Computed values

When adsorbed B atom on Mo(111) is calculated with rev-vdW-DF2, the shortest B-Mo distance (adsorbate B, surface Mo) is 2.10 Å.